At the DFT (r2SCAN) level, ZrRu$_3$C (space group #221) shows an absorption cross section per unit volume of a small sphere in water from 400 to 700 nm of 4.6 μm²/μm³ and an absorption cross section per unit volume of a small sphere in water from 700 to 1350 nm of 4.4 μm²/μm³.

At the r2SCAN+rVV10 level, ordered GeTe$_{0.5}$Se$_{0.5}$ (space group #6) shows an absorption cross section per unit volume of a small sphere in water from 400 to 700 nm of 10 μm²/μm³ and an absorption cross section per unit volume of a small sphere in water from 700 to 1350 nm of 1.7 μm²/μm³.

According to DFT (r2SCAN), ZrIrPdZn (space group I-4m2) has an absorption cross section per unit volume of a small sphere in water from 400 to 700 nm of 13 μm²/μm³ and an absorption cross section per unit volume of a small sphere in water from 700 to 1350 nm of 4.7 μm²/μm³.

At the DFT (r2SCAN) level, Ti$_2$Ga$_3$ (space group #43) shows an absorption cross section per unit volume of a small sphere in water from 400 to 700 nm of 14 μm²/μm³ and an absorption cross section per unit volume of a small sphere in water from 700 to 1350 nm of 4.7 μm²/μm³.

According to DFT (r2SCAN), YPtGa6 (space group P4/mmm) has an absorption cross section per unit volume of a small sphere in water from 400 to 700 nm of 12 μm²/μm³ and an absorption cross section per unit volume of a small sphere in water from 700 to 1350 nm of 4.3 μm²/μm³.

At the DFT (r2SCAN) level, MgZrPdCu (space group #216) shows an absorption cross section per unit volume of a small sphere in water from 400 to 700 nm of 21 μm²/μm³ and an absorption cross section per unit volume of a small sphere in water from 700 to 1350 nm of 8.5 μm²/μm³.

At the DFT (r2SCAN) level, ScHf3Zr4N8 (space group R-3m) shows an absorption cross section per unit volume of a small sphere in water from 400 to 700 nm of 65 μm²/μm³ and an absorption cross section per unit volume of a small sphere in water from 700 to 1350 nm of 0.98 μm²/μm³.

At the DFT (r2SCAN) level, Mg$_8$PdAu$_2$ (space group #71) shows an absorption cross section per unit volume of a small sphere in water from 400 to 700 nm of 17 μm²/μm³ and an absorption cross section per unit volume of a small sphere in water from 700 to 1350 nm of 3.7 μm²/μm³.

According to DFT (r2SCAN), Mg3TiIr4 (space group P4/mmm) has an absorption cross section per unit volume of a small sphere in water from 400 to 700 nm of 13 μm²/μm³ and an absorption cross section per unit volume of a small sphere in water from 700 to 1350 nm of 7.6 μm²/μm³.

According to DFT (r2SCAN), LaZrTaIr2 (space group I-4m2) has an absorption cross section per unit volume of a small sphere in water from 400 to 700 nm of 14 μm²/μm³ and an absorption cross section per unit volume of a small sphere in water from 700 to 1350 nm of 6.1 μm²/μm³.

At the DFT (r2SCAN) level, TiRuRhZn (space group #216) shows an absorption cross section per unit volume of a small sphere in water from 400 to 700 nm of 8.0 μm²/μm³ and an absorption cross section per unit volume of a small sphere in water from 700 to 1350 nm of 5.4 μm²/μm³.

At the DFT (r2SCAN) level, LaRhPtSn2 (space group P4/nmm) shows an absorption cross section per unit volume of a small sphere in water from 400 to 700 nm of 19 μm²/μm³ and an absorption cross section per unit volume of a small sphere in water from 700 to 1350 nm of 6.4 μm²/μm³.

At the DFT (r2SCAN) level, PdGaAl$_4$ (space group #141) shows an absorption cross section per unit volume of a small sphere in water from 400 to 700 nm of 7.4 μm²/μm³ and an absorption cross section per unit volume of a small sphere in water from 700 to 1350 nm of 7.6 μm²/μm³.

According to DFT (r2SCAN), SrRhSi2 (space group Cmcm) has an absorption cross section per unit volume of a small sphere in water from 400 to 700 nm of 24 μm²/μm³ and an absorption cross section per unit volume of a small sphere in water from 700 to 1350 nm of 7.6 μm²/μm³.

According to DFT (r2SCAN), SrMgZn$_2$Ge$_2$ (space group #164) has an absorption cross section per unit volume of a small sphere in water from 400 to 700 nm of 8.7 μm²/μm³ and an absorption cross section per unit volume of a small sphere in water from 700 to 1350 nm of 2.5 μm²/μm³.

According to DFT (r2SCAN), SrMgAu2 (space group R-3m) has an absorption cross section per unit volume of a small sphere in water from 400 to 700 nm of 32 μm²/μm³ and an absorption cross section per unit volume of a small sphere in water from 700 to 1350 nm of 5.9 μm²/μm³.

At the DFT (r2SCAN) level, Ca$_3$AgIn$_3$Sn$_2$ (space group #189) shows an absorption cross section per unit volume of a small sphere in water from 400 to 700 nm of 14 μm²/μm³ and an absorption cross section per unit volume of a small sphere in water from 700 to 1350 nm of 4.0 μm²/μm³.

At the DFT (r2SCAN) level, YPd$_5$Ga$_2$ (space group #139) shows an absorption cross section per unit volume of a small sphere in water from 400 to 700 nm of 13 μm²/μm³ and an absorption cross section per unit volume of a small sphere in water from 700 to 1350 nm of 5.6 μm²/μm³.

According to DFT (r2SCAN), NbW (space group #227) has an absorption cross section per unit volume of a small sphere in water from 400 to 700 nm of 12 μm²/μm³ and an absorption cross section per unit volume of a small sphere in water from 700 to 1350 nm of 4.5 μm²/μm³.

At the DFT (r2SCAN) level, YSc2Pd4Al (space group R-3m) shows an absorption cross section per unit volume of a small sphere in water from 400 to 700 nm of 26 μm²/μm³ and an absorption cross section per unit volume of a small sphere in water from 700 to 1350 nm of 6.2 μm²/μm³.

According to DFT (r2SCAN), Ca$_5$Au$_6$In (space group #71) has an absorption cross section per unit volume of a small sphere in water from 400 to 700 nm of 31 μm²/μm³ and an absorption cross section per unit volume of a small sphere in water from 700 to 1350 nm of 4.0 μm²/μm³.

At the DFT (r2SCAN) level, YAu5 (space group P-62m) shows an absorption cross section per unit volume of a small sphere in water from 400 to 700 nm of 23 μm²/μm³ and an absorption cross section per unit volume of a small sphere in water from 700 to 1350 nm of 6.0 μm²/μm³.

At the DFT (r2SCAN) level, YMg11Cu (space group C2/m) shows an absorption cross section per unit volume of a small sphere in water from 400 to 700 nm of 10 μm²/μm³ and an absorption cross section per unit volume of a small sphere in water from 700 to 1350 nm of 3.1 μm²/μm³.

At the DFT (r2SCAN) level, Ca$_2$Pd$_3$AuSn$_4$ (space group #115) shows an absorption cross section per unit volume of a small sphere in water from 400 to 700 nm of 33 μm²/μm³ and an absorption cross section per unit volume of a small sphere in water from 700 to 1350 nm of 4.6 μm²/μm³.

According to r2SCAN+rVV10, CsTlSb (space group #2) has an absorption cross section per unit volume of a small sphere in water from 400 to 700 nm of 7.5 μm²/μm³ and an absorption cross section per unit volume of a small sphere in water from 700 to 1350 nm of 3.5 μm²/μm³.

At the DFT (r2SCAN) level, ScHfCo2 (space group P4/mmm) shows an absorption cross section per unit volume of a small sphere in water from 400 to 700 nm of 10 μm²/μm³ and an absorption cross section per unit volume of a small sphere in water from 700 to 1350 nm of 8.2 μm²/μm³.

At the r2SCAN+rVV10 level, Zr$_3$SbS$_8$ (space group #166) shows an absorption cross section per unit volume of a small sphere in water from 400 to 700 nm of 9.8 μm²/μm³ and an absorption cross section per unit volume of a small sphere in water from 700 to 1350 nm of 1.4 μm²/μm³.

At the DFT (r2SCAN) level, SrNiZn$_2$Ga (space group #123) shows an absorption cross section per unit volume of a small sphere in water from 400 to 700 nm of 12 μm²/μm³ and an absorption cross section per unit volume of a small sphere in water from 700 to 1350 nm of 5.7 μm²/μm³.

At the DFT (r2SCAN) level, SrCa$_{12}$Zn$_6$ (space group #204) shows an absorption cross section per unit volume of a small sphere in water from 400 to 700 nm of 64 μm²/μm³ and an absorption cross section per unit volume of a small sphere in water from 700 to 1350 nm of 4.4 μm²/μm³.

According to DFT (r2SCAN), NbNiPd$_2$ (space group #59) has an absorption cross section per unit volume of a small sphere in water from 400 to 700 nm of 8.3 μm²/μm³ and an absorption cross section per unit volume of a small sphere in water from 700 to 1350 nm of 3.0 μm²/μm³.

At the DFT (r2SCAN) level, MoPt$_2$Au (space group #123) shows an absorption cross section per unit volume of a small sphere in water from 400 to 700 nm of 11 μm²/μm³ and an absorption cross section per unit volume of a small sphere in water from 700 to 1350 nm of 3.8 μm²/μm³.

According to DFT (r2SCAN), TaNiRhIr (space group Pmmm) has an absorption cross section per unit volume of a small sphere in water from 400 to 700 nm of 6.6 μm²/μm³ and an absorption cross section per unit volume of a small sphere in water from 700 to 1350 nm of 2.7 μm²/μm³.